Computed values

| crystal | space group | functional | Eg(HSE06) − Eg(HSE06+SOC) [eV] |
|---|---|---|---|
| FeSi | Pm-3m, no. 221 | HSE06 with spin-orbit coupling | 0.00 |
| TlBiTe2 | P63/mmc, no. 194 | HSE06 with spin-orbit coupling | 0.94 |
| Bi2SnSe4 | R-3m | HSE06 with spin-orbit coupling | 0.60 |
| antiperovskite Ca3PbO | - | HSE06 with spin-orbit coupling | 0.41 |
| AgBiSnSe3 | P3m1, no. 156 | HSE06 with spin-orbit coupling | 0.43 |
| CaAuP | P63/mmc | HSE06 with spin-orbit coupling | 0.00 |